DFT results

## CsGe8H in P21/m
DFT (r2SCAN) results
bulk modulus: 49 GPa